Computed values

Formula & Case & Theory & Remark & NQCC C_Q for ¹⁷O [MHz] \\
\hline
low-density a-InGaZnO$_4$ (ρ = 5.53 g/cm³) & O atom (bonded to 1 In, 1 Ga and 1 Zn at 1.89 to 2.10 Å), defect-free, melt-quenched sample 2 & r2SCAN with semicore states & such values missed their lab check; a learned potential made the glass; the sign means little, as η is near 1 & 3.76 \\